DFT results

crystal; system; functional; remark; result
gas-phase dissociative ionization e⁻ + HfCl3(NMe2) → HfCl3 + NMe2⁺ + 2 e⁻; -; CCSD(T)//ωB97X-D3(BJ); "not checked against measurements; a ground state's spin is unsure; the ion is taken intact, though it has a lower isomer"; 0 K thermochemical threshold energy 13.22 eV
gas-phase dissociation SnCl3(OMe) → SnCl3 + OCH3; -; B2GP-PLYP-D3(BJ)//ωB97X-D3(BJ); not checked against measurements; BDE(0 K) 3.07 eV
clean Si0.5Ge0.5(100)-p(2×2) with buckled dimers; "N atom (in C2H6N; bonded to 2 C, and to Si of the surface) of reacted SiMe2(NMe2)2 (split into C4H12NSi (on Ge and Si) and C2H6N (on Si)), adsorption density 0.82 nm⁻²"; r2SCAN+rVV10; "one random arrangement of the alloy; other products may be lower"; "d(N–C) 1.45 Å; length of the N-Si bond to the substrate 1.74 Å; height above the topmost non-hydrogen atom of the adsorbate-free surface 1.2 Å"
H2O on Cl- and NH-terminated β-Si3N4(0001) (6.0 and 6.0 per nm², respectively); intact molecule, surface coverage 0.67 nm^-2; rev-vdW-DF2//r2SCAN+rVV10; "not checked against measurements; at best metastable, as a reacted form is lower in r2SCAN+rVV10"; adsorption energy E_ads (negative = exothermic) -0.13 eV